Computed values

* Cu₂MgSnS₃Se (Cc, no. 9), in the Cu₂CdSnS₃Se lattice: HSE06 density of electronic states g(E) within roughly 0.4 eV on either side of the Fermi level 0.144 states/eV per atom
* CdAsP (C2, no. 5), pressure: 0.5 GPa: SCAN+rVV10 average volume per atom 20.8 Å³ per atom
* Cs₂InSbI₆ (Fm-3m, no. 225): HSE06 calculated energy band gap 0.18 eV
* silver cadmium germanide (Ag₆CdGe) (P4/mmm, no. 123): PET-OMat-S (machine-learned potential) average volume per atom 18.2 Å³ per atom
* SiSn (I-4, no. 82), +1.6% equibiaxial strain in (001), other strain components zero: M05-2X calculated energy band gap 2.59 eV
* FeCoPI, atomically thin sheet, strained +1% along both in-plane axes: optB88-vdW (remark: doubtful) strain energy per atom 2.081 meV/atom, mean normal membrane stress (tension positive) 0.718 N/m
* C₁₀H₁₂P₂ (P-1, no. 2): rVV10 calculated direct band gap 2.570 eV
* yttrium manganese sulfide (Y₂MnS₄) (Cmc2₁, no. 36), ferromagnetic order: HSE06 maximum spin magnetic moment on a single atom 4.465 μ_B